Relaxed structures from a DFT study of a Si dangling bond (backed by two Si and one O) near the interface of HfO2 on Si(001)

They can include metastable forms and reference structures, such as a clean host or a free molecule. Learned potentials proposed many of the starting structures, and made any amorphous part.

A reaction's end (ClH4Hf39O90Si104, net moment 1 μB), relaxed in r2SCAN:
238
Lattice="10.8885 0 0 0 10.8885 0 -0.3885 -0.5417 31.6355" pbc="T T T"
O 1.316 9.344 0.156
O 1.186 4.146 0.269
Si 7.634 8.377 0.378
Si 0.151 10.478 0.399
Si 5.355 10.707 0.421
Si 2.4 3.071 0.534
Si 10.865 5.189 0.648
Si 7.436 3.178 0.723
Si 5.818 4.972 0.721
Si 2.383 8.215 0.675
Si 1.229 1.312 1.666
Si 9.318 9.473 1.685
Si 6.529 1.334 1.828
Si 9.296 4.022 1.911
Si 3.965 4.102 1.92
Si 6.689 6.793 1.888
Si 3.92 9.496 1.865
Si 1.135 6.745 1.961
Si 8.004 -0.024 3.095
Si 10.717 2.599 3.129
Si 2.543 0.012 3.159
Si 5.272 8.121 3.214
Si 10.619 8.148 3.188
Si 5.209 2.653 3.267
Si 2.578 5.439 3.262
Si 8.044 5.467 3.28
Si 9.345 1.298 4.521
Si 1.179 4.012 4.514
Si 1.147 9.521 4.501
Si 6.655 9.513 4.51
Si 3.865 1.312 4.61
Si 6.618 4.061 4.553
Si 3.902 6.803 4.607
Si 9.373 6.8 4.638
Si 5.279 -0.046 5.899
Si 10.688 -0.041 5.903
Si 2.513 2.691 5.933
Si 7.993 2.683 5.879
Si 5.258 5.412 5.931
Si 10.746 5.394 5.91
Si 2.506 8.167 5.898
Si 7.975 8.164 5.925
Si 9.353 4.042 7.239
Si 3.895 9.498 7.25
Si 1.149 1.327 7.268
Si 6.629 1.331 7.261
Si 3.889 4.052 7.289
Si 1.191 6.773 7.281
Si 6.619 6.792 7.267
Si 9.339 9.5 7.292
Si 2.535 -0.029 8.596
Si 7.976 -0.025 8.643
Si 5.261 2.682 8.631
Si 10.695 2.697 8.621
Si 7.996 5.415 8.58
Si 5.237 8.133 8.617
Si 10.699 8.126 8.636
Si 2.544 5.42 8.657
Si 6.638 4.079 9.948
Si 3.869 1.32 9.978
Si 9.348 1.345 9.987
Si 1.163 4.047 9.997
Si 9.338 6.742 9.978
Si 3.913 6.779 10.013
Si 1.198 9.498 9.967
Si 6.582 9.499 9.981
Si 10.742 -0.012 11.316
Si 7.999 2.744 11.31
Si 5.281 5.397 11.346
Si 7.926 8.082 11.293
Si 5.205 -0.037 11.352
Si 2.519 2.676 11.352
Si 10.71 5.413 11.368
Si 2.543 8.149 11.351
Si 9.341 9.455 12.531
Si 6.565 1.426 12.597
Si 3.899 4.036 12.687
Si 9.352 4.056 12.741
Si 6.604 6.749 12.744
Si 1.216 6.77 12.711
Si 1.18 1.332 12.764
Si 3.864 9.488 12.772
Si 7.954 -0.017 13.73
Si 10.666 8.147 13.951
Si -0.15 2.729 14.134
Si 5.231 2.706 14.08
Si 2.604 5.399 14.078
Si 7.997 5.409 14.107
Si 5.205 8.079 14.117
Si 2.529 -0.015 14.17
Si 6.664 9.583 15.139
Si 9.226 1.251 15.182
Si 9.446 6.762 15.408
Si 1.091 9.45 15.408
Si 3.952 1.323 15.543
Si 1.265 4.094 15.519
Si 6.599 4.172 15.62
Si 3.872 6.735 15.598
Si 8.098 8.347 16.436
Si 7.61 2.266 16.512
Si 10.303 -0.272 16.564
Si 1.958 7.653 16.632
Si 5.539 -0.006 16.73
H 7.385 5.058 16.671
Si 0.329 5.888 16.741
Si 2.867 2.951 16.877
Si 5.023 5.239 17.127
O 9.163 9.494 17.202
O 6.649 1.139 17.254
O 6.964 7.675 17.345
O 3.957 4.021 17.584
Cl 8.889 3.179 17.857
O 10.583 0.432 18.028
H 2.188 8.079 18.031
O 5.007 9.926 17.967
O 2.297 2.264 18.238
O 0.067 5.506 18.289
O 5.632 5.798 18.535
Hf 5.961 8.007 19.053
Hf 9.23 10.243 19.324
O 7.713 8.999 19.425
Hf 1.002 1.4 19.494
O 3.894 7.915 19.594
O 1.675 10.299 19.567
Hf 3.683 10.023 19.72
O 8.104 0.916 19.914
O 4.374 1.077 19.943
O 8.576 6.16 19.858
O -0.204 2.889 19.96
O 6.015 3.038 20.047
Hf 10.133 4.89 19.998
Hf 3.987 3.177 20.262
O 10.112 8.755 20.326
O 2.506 4.554 20.505
Hf 6.856 4.952 20.482
O 5.489 9.722 20.638
O 6.517 7.126 20.75
O 10.492 0.386 20.804
Hf 6.279 0.872 20.81
O 8.55 3.813 20.779
O 2.135 1.961 21.09
O 4.835 5.065 21.087
Hf 3.343 6.622 21.151
Hf 8.379 7.861 21.178
Hf 9.232 2.026 21.446
Hf 0.869 9.593 21.499
O 0.368 5.313 21.565
O 1.534 7.664 21.601
O 2.966 10.083 21.652
O 7.609 9.938 21.908
O 7.314 1.946 22.219
O 4.101 2.873 22.277
Hf 1.653 3.818 22.289
O 4.427 7.669 22.346
O 9.149 6.376 22.428
O 6.91 4.96 22.525
O -0.217 2.854 22.636
O 5.253 0.461 22.673
Hf 3.212 0.876 22.769
Hf 5.694 9.123 22.781
O 3.041 5.436 22.948
O 10.196 8.764 22.876
Hf 0.17 6.793 23.022
O 7.422 7.986 23.248
O 1.096 -0.227 23.282
Hf 5.027 4.544 23.255
O 9.255 0.782 23.413
O 2.06 2.28 23.699
Hf 8.626 9.779 23.732
Hf 7.852 6.033 24.034
Hf 0.237 1.493 24.125
Hf 6.776 1.506 24.123
O 0.871 5.063 24.079
O 6.011 3.276 24.45
O 1.65 7.748 24.363
O 3.313 -0.244 24.517
O 5.741 6.015 24.533
O 6.686 10.371 24.471
O 4.974 8.607 24.772
O 9.944 6.678 24.855
Hf 2.624 6.006 24.965
O 3.679 4.26 25.113
O 8.56 4.443 25.229
Hf 1.673 9.59 25.29
O 5.122 1.355 25.602
O 0.281 2.881 25.574
O 8.886 9.639 25.719
O 0.746 0.413 25.829
O 8.01 1.534 25.774
Hf 10.53 4.82 25.784
O 7.662 7.074 25.852
Hf 4.795 10.292 25.918
Hf 5.683 7.272 26.115
Hf 4.394 3.015 26.431
O 3.669 6.851 26.502
O 1.421 5.68 26.565
Hf 9.421 7.791 26.587
O 0.364 8.719 26.754
O 3.066 9.502 26.81
Hf 7.806 3.309 26.853
O 5.949 4.214 26.917
O 6.241 9.215 27.07
Hf 8.023 -0.118 27.322
Hf 0.492 1.845 27.389
O 2.523 2.714 27.366
O 9.78 3.397 27.373
O 9.901 6.009 27.523
O 9.829 0.515 27.882
O 4.505 0.343 27.954
O 7.098 1.716 28.02
Hf 2.349 6.694 28.135
O 6.133 6.75 28.124
O 8.906 8.917 28.229
O 1.445 0.24 28.576
O 3.688 5.31 28.688
Hf -0.058 9.738 28.703
O 4.748 2.971 28.784
O 7.837 4.34 28.757
Hf 3.135 9.951 28.832
Hf 5.873 4.91 28.896
Hf 10.099 4.646 29.031
O 1.652 8.485 29.023
O 0.542 3 29.11
O 6.948 -0.424 29.208
Hf 2.519 3.646 29.171
O 1.212 5.393 29.198
O 4.385 8.449 29.247
Hf 6.37 8.498 29.188
Hf 5.649 1.185 29.291
O 7.49 7.354 30.489
O 10.201 10.254 30.523
O 4.421 -0.031 30.646
O 2.785 2.433 30.743
O 5.35 4.879 30.807
H 7.257 2.303 30.877
O 9.768 5.136 30.922
H 2.647 6.994 31.157
O 6.086 9.018 31.574

A reaction's end (ClH4Hf39O90Si104, net moment 1 μB), relaxed in r2SCAN:
238
Lattice="10.8885 0 0 0 10.8885 0 -0.3885 -0.5417 31.6355" pbc="T T T"
O 1.346 9.369 0.153
O 1.191 4.163 0.278
Si 7.647 8.398 0.382
Si 0.161 10.484 0.387
Si 5.388 10.742 0.439
Si 2.398 3.08 0.539
Si 10.861 5.201 0.639
Si 7.455 3.191 0.734
Si 5.832 4.98 0.714
Si 2.406 8.235 0.675
Si 1.229 1.323 1.669
Si 9.336 9.486 1.694
Si 6.553 1.357 1.859
Si 9.305 4.041 1.926
Si 3.978 4.112 1.918
Si 1.143 6.763 1.95
Si 6.698 6.806 1.885
Si 3.94 9.52 1.867
Si 8.027 -0.006 3.113
Si 10.728 2.616 3.141
Si 2.554 0.029 3.162
Si 5.287 8.139 3.217
Si 10.638 8.164 3.195
Si 5.223 2.676 3.284
Si 2.589 5.457 3.256
Si 8.052 5.487 3.29
Si 9.362 1.318 4.541
Si 1.195 4.032 4.519
Si 1.163 9.539 4.51
Si 6.67 9.528 4.519
Si 3.874 1.33 4.617
Si 6.63 4.082 4.57
Si 3.915 6.82 4.609
Si 9.387 6.821 4.646
Si 5.291 -0.028 5.909
Si 10.707 -0.022 5.921
Si 2.527 2.712 5.946
Si 8.007 2.705 5.902
Si 5.271 5.435 5.947
Si 10.762 5.416 5.921
Si 2.524 8.186 5.91
Si 7.992 8.184 5.941
Si 6.639 1.345 7.276
Si 1.165 1.35 7.283
Si 3.903 4.072 7.303
Si 9.37 4.071 7.258
Si 1.208 6.795 7.294
Si 6.636 6.812 7.283
Si 3.911 9.518 7.265
Si 9.354 9.522 7.308
Si 2.552 -0.004 8.618
Si 10.711 2.724 8.643
Si 8.015 5.444 8.614
Si 5.256 8.153 8.637
Si 7.989 -0.005 8.67
Si 5.276 2.702 8.651
Si 2.56 5.441 8.679
Si 10.716 8.149 8.657
Si 3.883 1.346 10.001
Si 9.355 1.38 10.004
Si 1.176 4.074 10.022
Si 6.659 4.091 9.968
Si 3.941 6.792 10.03
Si 9.362 6.775 10.014
Si 1.207 9.528 9.985
Si 6.602 9.507 10.008
Si 10.748 0.031 11.337
Si 5.229 -0.016 11.373
Si 2.536 2.71 11.39
Si 8.017 2.772 11.362
Si 5.311 5.406 11.377
Si 10.72 5.429 11.415
Si 7.952 8.11 11.355
Si 2.558 8.165 11.357
Si 6.571 1.444 12.628
Si 9.349 9.527 12.577
Si 3.932 4.052 12.724
Si 1.244 6.79 12.724
Si 1.166 1.386 12.785
Si 9.364 4.086 12.811
Si 6.665 6.715 12.789
Si 3.878 9.504 12.763
Si 7.988 0.072 13.842
Si 10.678 8.179 13.951
Si 2.521 0.013 14.14
Si 5.265 2.713 14.148
Si 2.645 5.433 14.118
Si 5.236 8.071 14.081
Si -0.142 2.772 14.226
Si 8.016 5.382 14.265
Si 6.664 9.565 15.106
Si 9.206 1.369 15.351
Si 9.537 6.788 15.448
Si 1.12 9.477 15.373
Si 3.922 1.308 15.523
Si 6.609 3.985 15.645
Si 1.292 4.17 15.574
Si 3.974 6.749 15.604
Si 8.112 8.347 16.44
Si 10.32 -0.261 16.548
Si 2.103 7.762 16.605
Si 5.448 -0.117 16.704
Si 0.474 6.038 16.833
Si 7.593 2.212 16.897
Si 2.901 2.977 16.902
Si 5.16 5.204 17.104
O 9.163 9.511 17.176
O 6.528 0.974 17.256
O 6.973 7.664 17.325
Cl 9.111 4.461 17.356
O 4.028 4.033 17.541
O 4.908 9.805 17.919
O 10.598 0.423 18.016
H 2.353 8.293 17.96
H 8.092 2.425 18.244
O 2.366 2.305 18.287
O 0.434 5.841 18.439
O 5.737 5.76 18.531
Hf 5.96 7.979 19.054
Hf 9.225 10.226 19.299
O 7.706 8.982 19.409
Hf 0.996 1.383 19.469
O 3.889 7.84 19.584
O 1.646 10.27 19.55
Hf 3.644 9.956 19.702
O 10.623 2.856 19.788
Hf 10.142 4.89 19.79
O 8.071 0.863 19.899
O 4.331 1.011 19.93
O 8.619 6.194 19.886
O 5.97 2.995 20.011
Hf 3.952 3.13 20.235
O 10.103 8.748 20.293
Hf 6.837 4.935 20.433
O 2.474 4.516 20.494
O 8.516 3.785 20.598
O 5.463 9.669 20.598
O 6.516 7.104 20.748
O 10.475 0.387 20.777
Hf 6.24 0.828 20.791
O 4.807 5.026 21.048
O 2.095 1.942 21.073
Hf 3.299 6.567 21.119
Hf 8.387 7.838 21.172
Hf 9.186 2.044 21.348
O 0.271 5.248 21.494
Hf 0.835 9.557 21.477
O 1.491 7.621 21.58
O 2.932 10.046 21.641
O 7.551 9.921 21.905
O 7.29 1.941 22.167
Hf 1.586 3.797 22.249
O 4.099 2.816 22.251
O 4.388 7.62 22.318
O 9.097 6.344 22.446
O 6.888 4.921 22.483
O 5.232 0.419 22.65
O -0.268 2.807 22.569
Hf 3.188 0.852 22.743
O 10.128 8.717 22.82
Hf 5.656 9.068 22.752
O 3.007 5.386 22.92
Hf 0.121 6.733 22.974
Hf 5.008 4.496 23.216
O 7.379 7.96 23.25
O 1.036 -0.287 23.275
O 9.183 0.756 23.413
O 2.007 2.243 23.655
Hf 8.582 9.746 23.713
O 0.828 5.022 24.033
Hf 7.803 5.997 24.014
Hf 0.182 1.453 24.082
Hf 6.777 1.481 24.077
O 1.611 7.706 24.337
O 6.032 3.257 24.41
O 3.276 -0.267 24.491
O 5.691 5.984 24.502
O 6.642 10.354 24.481
O 4.935 8.574 24.744
O 9.917 6.646 24.841
Hf 2.594 5.964 24.921
O 3.65 4.21 25.082
O 8.525 4.413 25.201
Hf 1.639 9.556 25.252
O 0.226 2.84 25.533
O 5.087 1.349 25.556
O 8.854 9.6 25.699
O 0.711 0.381 25.798
O 7.981 1.507 25.759
Hf 10.488 4.784 25.753
O 7.619 7.025 25.848
Hf 4.789 10.277 25.867
Hf 5.639 7.241 26.092
Hf 4.344 2.978 26.419
O 1.385 5.619 26.521
O 3.627 6.803 26.476
Hf 9.386 7.754 26.559
O 0.336 8.683 26.735
Hf 7.757 3.287 26.818
O 3.053 9.455 26.77
O 5.897 4.19 26.893
O 6.208 9.188 27.043
Hf 7.989 -0.134 27.287
O 2.473 2.685 27.347
O 9.736 3.363 27.345
Hf 0.45 1.812 27.353
O 9.873 5.974 27.502
O 4.471 0.332 27.914
O 9.799 0.476 27.861
O 7.07 1.705 27.997
Hf 2.275 6.638 28.087
O 6.075 6.734 28.116
O 8.872 8.88 28.211
O 1.413 0.203 28.546
O 7.795 4.327 28.729
O 3.631 5.288 28.685
Hf -0.091 9.703 28.678
O 4.701 2.952 28.768
Hf 3.104 9.908 28.756
Hf 5.822 4.888 28.871
Hf 10.04 4.605 29.007
O 1.635 8.438 28.986
O 0.491 2.959 29.092
O 6.931 -0.434 29.17
Hf 2.465 3.614 29.155
O 1.155 5.35 29.171
Hf 6.381 8.487 29.163
Hf 5.611 1.164 29.258
O 4.412 8.51 29.3
O 7.495 7.371 30.495
O 10.194 10.227 30.511
O 4.473 0.035 30.686
O 2.756 2.427 30.739
O 5.351 4.869 30.797
H 7.286 2.301 30.897
O 9.748 5.11 30.91
H 2.668 7.008 31.16
O 6.119 9.052 31.609

A reaction's end (ClH4Hf39O90Si104, net moment 1 μB), relaxed in r2SCAN:
238
Lattice="10.8885 0 0 0 10.8885 0 -0.3885 -0.5417 31.6355" pbc="T T T"
O 1.306 9.336 0.149
O 1.188 4.146 0.255
Si 7.623 8.366 0.37
Si 0.146 10.476 0.402
Si 5.34 10.692 0.417
Si 2.4 3.07 0.535
Si 7.426 3.172 0.722
Si 5.811 4.97 0.72
Si 10.868 5.186 0.653
Si 2.372 8.21 0.682
Si 1.226 1.308 1.669
Si 9.307 9.467 1.68
Si 6.517 1.324 1.823
Si 9.292 4.016 1.907
Si 3.959 4.101 1.925
Si 6.682 6.787 1.889
Si 3.91 9.489 1.872
Si 1.13 6.739 1.973
Si 7.993 -0.032 3.097
Si 10.712 2.594 3.134
Si 2.536 0.008 3.169
Si 5.267 8.114 3.222
Si 10.608 8.143 3.193
Si 5.2 2.645 3.27
Si 2.573 5.432 3.274
Si 8.039 5.459 3.283
Si 9.338 1.291 4.527
Si 1.173 4.004 4.527
Si 1.138 9.514 4.51
Si 6.649 9.506 4.521
Si 3.858 1.306 4.621
Si 6.611 4.051 4.559
Si 3.898 6.795 4.62
Si 9.366 6.793 4.648
Si 5.272 -0.053 5.912
Si 10.679 -0.048 5.914
Si 2.506 2.682 5.949
Si 7.985 2.675 5.888
Si 5.255 5.402 5.944
Si 10.74 5.388 5.923
Si 2.499 8.159 5.909
Si 7.969 8.156 5.939
Si 1.14 1.317 7.284
Si 6.624 1.321 7.278
Si 3.884 4.044 7.306
Si 9.342 4.035 7.252
Si 1.186 6.765 7.298
Si 6.615 6.782 7.284
Si 3.889 9.489 7.264
Si 9.335 9.493 7.309
Si 2.527 -0.04 8.611
Si 5.259 2.674 8.647
Si 10.678 2.686 8.632
Si 7.995 5.411 8.601
Si 5.23 8.121 8.631
Si 7.97 -0.035 8.662
Si 2.538 5.411 8.675
Si 10.696 8.118 8.654
Si 3.864 1.308 9.99
Si 9.339 1.335 10.011
Si 1.141 4.039 10.005
Si 6.637 4.072 9.968
Si 9.338 6.738 10.006
Si 3.912 6.768 10.033
Si 1.195 9.486 9.99
Si 6.577 9.482 9.999
Si 10.733 -0.026 11.332
Si 2.496 2.663 11.341
Si 7.994 2.738 11.333
Si 7.923 8.073 11.318
Si 5.202 -0.051 11.357
Si 5.281 5.388 11.364
Si 10.707 5.405 11.393
Si 2.542 8.133 11.368
Si 6.548 1.415 12.601
Si 9.336 9.448 12.562
Si 3.863 4.025 12.666
Si 1.228 6.749 12.737
Si 1.178 1.318 12.77
Si 9.349 4.051 12.774
Si 6.611 6.732 12.777
Si 3.87 9.474 12.783
Si 7.958 0.004 13.735
Si 10.661 8.12 13.942
Si 5.169 2.671 14.032
Si -0.123 2.731 14.14
Si 2.626 5.391 14.085
Si 5.213 8.07 14.127
Si 2.519 -0.037 14.163
Si 7.982 5.382 14.158
Si 6.678 9.587 15.137
Si 9.249 1.266 15.19
Si 6.447 4.066 15.428
Si 9.47 6.734 15.42
Si 1.093 9.419 15.391
Si 3.935 1.291 15.547
Si 1.299 4.088 15.539
Si 3.912 6.707 15.621
Si 7.549 2.287 16.382
Si 8.128 8.336 16.393
Si 10.329 -0.276 16.519
Si 1.986 7.638 16.612
Si 5.549 -0.008 16.714
Si 0.362 5.883 16.737
Si 2.909 2.949 16.891
Si 5.121 5.193 17.08
O 6.651 1.169 17.233
O 9.204 9.474 17.194
O 7.018 7.664 17.342
O 4.037 3.993 17.594
Cl 8.564 3.448 17.851
O 10.592 0.439 18.001
H 2.204 8.111 18.002
O 5.037 9.937 17.989
O 2.376 2.303 18.314
O 0.086 5.482 18.289
O 5.746 5.748 18.5
Hf 5.978 7.989 19
H 7.983 1.702 19.072
Hf 9.295 10.152 19.263
O 7.711 9.03 19.418
Hf 1.001 1.392 19.461
O 3.916 7.887 19.571
O 1.666 10.297 19.572
O 8.077 1.002 19.747
Hf 3.679 9.984 19.705
O 10.628 2.838 19.901
O 8.617 6.145 19.87
O 4.34 1.046 20.01
Hf 10.165 4.859 19.98
O 6.008 2.98 20.064
Hf 3.966 3.168 20.186
O 10.146 8.702 20.267
Hf 6.862 4.931 20.428
O 2.499 4.551 20.49
O 6.54 7.111 20.696
O 5.473 9.705 20.659
O 10.428 0.358 20.773
O 8.556 3.791 20.782
Hf 6.222 0.834 20.871
O 4.838 5.054 21.022
O 2.074 1.943 21.096
Hf 3.347 6.604 21.119
Hf 8.392 7.822 21.144
Hf 9.288 2.041 21.499
Hf 0.879 9.585 21.494
O 0.378 5.289 21.565
O 1.542 7.657 21.581
O 2.966 10.053 21.649
O 7.628 10.045 21.849
O 7.35 1.914 22.209
O 4.031 2.909 22.236
Hf 1.707 3.82 22.303
O 4.452 7.636 22.323
O 9.161 6.376 22.432
O 6.907 4.987 22.485
O -0.194 2.867 22.641
O 5.238 0.494 22.678
Hf 3.191 0.881 22.739
O 10.194 8.764 22.828
Hf 5.68 9.107 22.777
O 3.053 5.449 22.932
Hf 0.186 6.782 23.009
Hf 5.035 4.559 23.212
O 7.424 8.012 23.171
O 1.1 -0.217 23.267
O 9.287 0.798 23.426
O 2.074 2.276 23.714
Hf 8.629 9.794 23.691
Hf 7.86 6.03 24.021
Hf 6.802 1.516 24.131
O 0.892 5.065 24.078
Hf 0.257 1.497 24.153
O 1.661 7.756 24.342
O 5.992 3.271 24.379
O 6.698 10.375 24.431
O 3.324 -0.226 24.503
O 5.757 6.018 24.516
O 9.964 6.682 24.843
O 4.976 8.617 24.754
Hf 2.639 6.017 24.964
O 3.689 4.272 25.106
O 8.564 4.455 25.225
Hf 1.687 9.594 25.285
O 5.162 1.365 25.623
O 0.296 2.896 25.582
O 8.9 9.66 25.681
O 0.774 0.425 25.833
O 8.024 1.55 25.774
Hf 10.545 4.839 25.788
O 7.676 7.117 25.799
Hf 4.792 10.304 25.916
Hf 5.7 7.283 26.102
Hf 4.402 3.025 26.43
O 3.687 6.87 26.489
O 1.437 5.706 26.565
Hf 9.44 7.813 26.562
O 0.375 8.736 26.73
O 3.07 9.518 26.802
Hf 7.83 3.316 26.879
O 5.971 4.207 26.901
O 6.241 9.219 27.05
Hf 8.037 -0.117 27.317
Hf 0.509 1.859 27.401
O 2.539 2.723 27.37
O 9.805 3.424 27.377
O 9.906 6.033 27.514
O 9.84 0.531 27.872
O 4.515 0.342 27.956
O 7.123 1.713 28.03
Hf 2.391 6.719 28.142
O 6.157 6.75 28.099
O 8.922 8.936 28.201
O 1.454 0.253 28.577
O 3.715 5.31 28.668
Hf -0.051 9.75 28.707
O 4.77 2.971 28.775
O 7.85 4.346 28.758
Hf 3.14 9.966 28.845
Hf 5.886 4.912 28.896
Hf 10.131 4.676 29.035
O 1.648 8.502 29.013
O 0.561 3.02 29.111
O 6.947 -0.438 29.194
Hf 2.539 3.657 29.179
O 1.239 5.414 29.191
O 4.351 8.405 29.193
Hf 6.345 8.49 29.186
Hf 5.666 1.183 29.296
O 7.472 7.347 30.472
O 10.205 10.258 30.518
O 4.408 -0.065 30.619
O 2.795 2.437 30.741
O 5.351 4.877 30.799
H 7.234 2.296 30.868
O 9.785 5.15 30.919
H 2.637 6.993 31.16
O 6.062 8.999 31.546

A reaction's end (ClH4Hf39O90Si104, net moment 1 μB), relaxed in r2SCAN under constraints:
238
Lattice="10.8885 0 0 0 10.8885 0 -0.3885 -0.5417 31.6355" pbc="T T T"
O 1.314 9.337 0.149
O 1.19 4.145 0.257
Si 7.631 8.369 0.367
Si 0.151 10.473 0.396
Si 5.35 10.697 0.416
Si 2.404 3.069 0.53
Si 10.87 5.186 0.648
Si 7.433 3.173 0.717
Si 5.816 4.97 0.716
Si 2.381 8.209 0.675
Si 1.231 1.307 1.662
Si 9.315 9.466 1.678
Si 6.527 1.326 1.821
Si 9.297 4.015 1.905
Si 3.965 4.099 1.919
Si 6.69 6.787 1.884
Si 3.919 9.489 1.865
Si 1.137 6.739 1.965
Si 8.002 -0.032 3.093
Si 10.718 2.593 3.127
Si 2.542 0.007 3.16
Si 5.274 8.114 3.215
Si 10.616 8.142 3.188
Si 5.208 2.645 3.265
Si 2.579 5.432 3.267
Si 8.045 5.459 3.278
Si 9.346 1.29 4.52
Si 1.18 4.003 4.518
Si 1.146 9.514 4.503
Si 6.656 9.506 4.514
Si 3.865 1.304 4.612
Si 6.617 4.051 4.552
Si 3.905 6.795 4.611
Si 9.373 6.792 4.641
Si 5.28 -0.053 5.904
Si 10.688 -0.049 5.907
Si 2.514 2.681 5.939
Si 7.992 2.674 5.881
Si 5.261 5.402 5.936
Si 10.747 5.386 5.916
Si 2.508 8.159 5.902
Si 7.977 8.155 5.931
Si 9.348 4.033 7.244
Si 1.15 1.317 7.275
Si 6.631 1.32 7.27
Si 3.89 4.043 7.297
Si 1.194 6.765 7.289
Si 6.622 6.781 7.275
Si 3.897 9.489 7.256
Si 9.342 9.492 7.3
Si 2.537 -0.039 8.605
Si 5.266 2.674 8.64
Si 10.687 2.685 8.624
Si 8 5.409 8.594
Si 5.239 8.121 8.623
Si 10.703 8.118 8.646
Si 7.978 -0.037 8.656
Si 2.545 5.41 8.668
Si 3.875 1.309 9.985
Si 9.348 1.334 10.003
Si 1.149 4.036 9.997
Si 6.644 4.069 9.962
Si 9.343 6.738 9.996
Si 3.922 6.766 10.024
Si 1.202 9.489 9.981
Si 6.586 9.479 9.993
Si 10.74 -0.027 11.33
Si 2.506 2.667 11.338
Si 8.001 2.734 11.33
Si 7.931 8.07 11.316
Si 5.22 -0.046 11.356
Si 5.286 5.384 11.361
Si 10.709 5.402 11.385
Si 2.551 8.135 11.359
Si 6.564 1.418 12.616
Si 9.341 9.447 12.561
Si 3.87 4.025 12.669
Si 1.228 6.755 12.72
Si 1.183 1.324 12.764
Si 9.352 4.05 12.773
Si 6.622 6.723 12.773
Si 3.88 9.476 12.773
Si 7.977 0.018 13.774
Si 10.666 8.119 13.944
Si -0.111 2.739 14.145
Si 5.204 2.681 14.06
Si 2.626 5.4 14.076
Si 5.227 8.07 14.119
Si 2.529 -0.03 14.159
Si 7.992 5.38 14.174
Si 6.689 9.577 15.146
Si 9.292 1.27 15.227
Si 9.482 6.732 15.432
Si 1.109 9.42 15.385
Si 3.945 1.291 15.547
Si 1.309 4.093 15.537
Si 6.462 4.087 15.474
Si 3.917 6.716 15.608
Si 7.407 2.133 16.212
Si 8.135 8.327 16.419
Si 10.352 10.598 16.544
Si 2.006 7.651 16.607
Si 5.526 -0.045 16.731
Si 0.39 5.895 16.745
Si 2.908 2.943 16.897
Si 5.107 5.211 17.09
O 9.209 9.473 17.201
O 6.63 1.118 17.284
O 7.019 7.658 17.354
O 4.033 3.996 17.583
O 10.6 0.427 18.018
Cl 8.425 3.809 17.989
H 2.227 8.124 17.993
O 5.004 9.899 17.99
O 2.364 2.296 18.309
O 0.17 5.53 18.307
O 5.699 5.779 18.511
Hf 5.966 7.98 19.016
H 7.993 1.767 19.078
Hf 9.276 10.172 19.282
O 7.696 9.045 19.416
Hf 1 1.385 19.477
O 3.902 7.881 19.581
O 1.662 10.288 19.579
O 8.088 1.053 19.742
Hf 3.669 9.976 19.723
O 10.602 2.808 19.893
Hf 10.139 4.828 19.919
O 8.637 6.168 19.895
O 4.34 1.036 20.008
O 6.01 2.966 20.089
Hf 3.972 3.161 20.211
O 10.138 8.711 20.259
Hf 6.882 4.913 20.416
O 2.502 4.546 20.496
O 6.543 7.1 20.697
O 5.468 9.692 20.666
O 10.429 0.351 20.788
Hf 6.23 0.828 20.872
O 8.572 3.816 20.89
O 4.845 5.044 21.019
O 2.077 1.944 21.101
Hf 3.341 6.588 21.116
Hf 8.398 7.819 21.143
Hf 9.278 2.046 21.515
O 0.344 5.262 21.542
Hf 0.866 9.574 21.499
O 1.53 7.642 21.576
O 2.955 10.047 21.662
O 7.636 10.069 21.837
O 7.336 1.907 22.221
O 4.04 2.898 22.248
Hf 1.686 3.82 22.3
O 4.444 7.626 22.326
O 9.144 6.381 22.448
O 6.892 4.991 22.49
O -0.186 2.852 22.649
O 5.232 0.485 22.678
Hf 3.19 0.878 22.747
O 10.178 8.754 22.815
Hf 5.666 9.1 22.778
O 3.046 5.443 22.929
Hf 0.173 6.76 22.991
Hf 5.03 4.557 23.212
O 7.411 8.022 23.165
O 1.087 -0.236 23.283
O 9.282 0.802 23.437
O 2.073 2.271 23.718
Hf 8.621 9.797 23.684
Hf 7.847 6.029 24.019
Hf 6.787 1.514 24.136
O 0.883 5.059 24.069
Hf 0.257 1.488 24.158
O 1.65 7.753 24.336
O 5.979 3.272 24.4
O 6.694 10.373 24.433
O 3.317 -0.233 24.506
O 5.742 6.018 24.521
O 9.962 6.677 24.843
O 4.966 8.615 24.757
Hf 2.63 6.019 24.955
O 3.675 4.274 25.105
O 8.555 4.453 25.224
Hf 1.68 9.588 25.28
O 5.148 1.359 25.621
O 0.29 2.891 25.585
O 8.903 9.659 25.676
O 0.776 0.419 25.843
O 8.014 1.548 25.776
Hf 10.536 4.835 25.783
O 7.667 7.119 25.797
Hf 4.785 10.3 25.919
Hf 5.69 7.28 26.102
Hf 4.398 3.029 26.418
O 3.676 6.868 26.487
O 1.427 5.701 26.557
Hf 9.434 7.81 26.554
O 0.373 8.728 26.736
O 3.066 9.513 26.806
Hf 7.821 3.317 26.875
O 5.962 4.213 26.902
O 6.24 9.222 27.049
Hf 8.032 -0.116 27.31
Hf 0.505 1.856 27.401
O 2.535 2.723 27.368
O 9.794 3.42 27.376
O 9.898 6.03 27.511
O 9.836 0.527 27.872
O 4.509 0.343 27.956
O 7.117 1.716 28.027
Hf 2.371 6.714 28.13
O 6.15 6.752 28.099
O 8.913 8.932 28.197
O 1.449 0.249 28.582
O 3.704 5.316 28.669
Hf -0.054 9.745 28.698
O 4.764 2.975 28.776
O 7.842 4.348 28.758
Hf 3.138 9.962 28.842
Hf 5.878 4.915 28.893
Hf 10.12 4.672 29.03
O 1.65 8.496 29.014
O 0.556 3.018 29.111
O 6.948 -0.432 29.192
Hf 2.535 3.657 29.172
O 1.227 5.411 29.187
O 4.369 8.425 29.211
Hf 6.359 8.495 29.18
Hf 5.659 1.186 29.291
O 7.481 7.35 30.472
O 10.203 10.247 30.515
O 4.415 -0.051 30.628
O 2.794 2.437 30.737
O 5.348 4.881 30.799
H 7.247 2.295 30.867
O 9.781 5.146 30.919
H 2.644 6.991 31.153
O 6.076 9.006 31.553
